Simulation summary

Formula	Space group	Theory	Electron effective mass [electron masses]
monoclinic uranium titanium bromide UTiBr₆	C2/m, No. 12	r2SCAN+U+rVV10	2.30
Ca5V3O13	P63/m	r²SCAN	13.00
monoclinic sodium plutonium bromide Na₃PuBr₇	Cm, No. 8	r2SCAN+rVV10	11.00
NaAc(CN2)2	I422	r²SCAN	0.81
orthorhombic copper strontium tin selenide	I222, No. 23	r2SCAN+rVV10	0.47
C2H4CdIN5	P21/c	r2SCAN+rVV10	0.83
tetragonal K₄RhSbCl₁₂	P4/mmm, No. 123	r2SCAN+rVV10	0.99
tetragonal Ba₈Bi₄OF₂	I4/mmm, No. 139	r2SCAN+rVV10	0.60
monoclinic yttrium aluminum selenide YAlSe₃	Cm, No. 8	r2SCAN+rVV10	0.57
monoclinic Ag₃Sb₂F₁₈	P2₁/c, No. 14	r2SCAN+rVV10	16.00
monoclinic silver zinc cobalt fluoride AgZnCoF₆	Cc, No. 9	r2SCAN+U	37.00
monoclinic ruthenium arsenide RuAs₄	P2₁/c, No. 14	r²SCAN	0.52
monoclinic C₁₃H₁₂N₄O₂	P2₁/m, No. 11	r2SCAN+rVV10	1.90
Ag2MgPdF6	C2/m	r²SCAN	7.90
orthorhombic rubidium copper plutonium sulfide RbCuPuS₃	Cmcm, No. 63	r2SCAN+rVV10	7.50
monoclinic C₄H₄F₃LiO₆S	P2₁/c, No. 14	r2SCAN+rVV10	6.20
monoclinic K₄HCl₂F	P2/m, No. 10	r2SCAN+rVV10	1.00
monoclinic rubidium silver barium bromide RbAgBaBr₄	P2₁/m, No. 11	r2SCAN+rVV10	0.40
Li3NpSb2Se6	C2/m	r²SCAN	0.72
alpha-(O₂)AuF₆	-	r2SCAN+rVV10	12.00
In5S5Br	Pmn21	r²SCAN	0.55
tetragonal CsPbBrCl₂	P4/mbm, No. 127	r2SCAN+rVV10	0.26
HgCrO4	P21/c	r²SCAN	3.00
tetragonal magnesia	P4₂/mnm, No. 136	r²SCAN	0.39
K4U3TiN8	C2	r²SCAN	24.00
rhombohedral calcium lead iodide Ca₂PbI₆	R-3m, No. 166	r2SCAN+rVV10	0.44
NdSeCl	Pnma	r2SCAN+rVV10	1.10
monoclinic MgSnAsP	Cc, No. 9	r2SCAN+rVV10	0.14
orthorhombic ordered CsI₀.₂₅Br₀.₇₅	Cmmm, No. 65	r2SCAN+rVV10	0.38
trigonal sodium thallium protactinium chloride NaTlPaCl₆	P-31c, No. 163	r2SCAN+rVV10	38.00
tetragonal thallium barium chromium fluoride TlBa₂Cr₂F₁₁	I4/mmm, No. 139	r2SCAN+U	9.10
orthorhombic rubidium selenide Rb₂Se₃	Cmc2₁, No. 36	r2SCAN+rVV10	0.50